Calculated properties

Ru₄AuAl₅ [P4/mmm, No. 123], 99Ru Mössbauer effect
functional: r2SCAN
average isomer shift relative to Ru metal: -0.43 mm/s